DFT results

When CaSc4Se4I2 (space group P-3m1) is calculated with r2SCAN+rVV10, the average volume per atom is 24.4 Å³/atom.
We ran r2SCAN+rVV10 on rhombohedral LuHfIrPtSb2 (space group R3m) and found that its average volume per atom is 21.5 Å³/atom.
We ran r2SCAN+rVV10 on tetragonal ThOBr (space group P4/nmm) and found that its average volume per atom is 21.2 Å³/atom.
We ran r2SCAN on orthorhombic LiBi3 (space group Pmmm) and found that its average volume per atom is 29.4 Å³/atom.
When cubic Ru2VGa (space group Fm-3m) is calculated with r2SCAN, the average volume per atom is 13.3 Å³/atom.
When tetragonal LaY2Si6N11 (space group P4bm) is calculated with r2SCAN, the average volume per atom is 12.2 Å³/atom.
We ran r2SCAN on orthorhombic Hf2Nb9Tc (space group Pmm2) and found that its average volume per atom is 18.2 Å³/atom.
When LiAgCuAlSe4 (space group I-4) is calculated with r2SCAN+rVV10, the average volume per atom is 22.6 Å³/atom.
When ThMgAsN (space group P4/nmm) is calculated with r2SCAN, the average volume per atom is 20.2 Å³/atom.
We ran r2SCAN+rVV10 on monoclinic HgIn2S3I2 (space group C2) and found that its average volume per atom is 30.5 Å³/atom.
When cubic BaPd (space group Fm-3m) is calculated with r2SCAN, the average volume per atom is 33.6 Å³/atom.
When trigonal Be3TeSe2 (space group P31) is calculated with r2SCAN+rVV10, the average volume per atom is 18.8 Å³/atom.